Computed values

Fd-3m diamond containing 1.4×10²¹ cm⁻³ of substitutional Sb (0.781% of all C sites), periodic array of neutral dopants, at the undoped r2SCAN lattice, no spin-orbit coupling
functional: TASK on r2SCAN geometries
remark: the same calculation in HSE06 missed its lab check
calculated ΔEg on doping (host-like band edges): -0.178 eV

Ta4N3 in I4/mmm, interstitial germanium, vacancy-ordered rock-salt structure
functional: PBEsol on r2SCAN geometries
remark: not checked against measurements
E_sol(Ge) vs. bulk Ge: 4.21 eV

gaseous TeHBr, name: bromohydridotellurium
functional: binary-encounter-Bethe (BEB) theory on Hartree-Fock orbitals with an ωB97M-V threshold
remark: this method missed its lab check
peak electron-impact TICS: 9.66 Å²

Ge(001)-(2×1):H surface, apart from the reacting sites, reaction SnH3* + H* → SnH2* + H2(g) (elimination from an adsorbed fragment; the group's H leaves with the other site's H) at the two atoms of one dimer (Ge-SnH3 and Ge-H), 2.56 nm² cell
functional: rev-vdW-DF2//r2SCAN+rVV10
remark: not checked against measurements; the path's product lies well above the lowest
energy barrier of the reverse surface reaction, from adsorbed products: 0.15 eV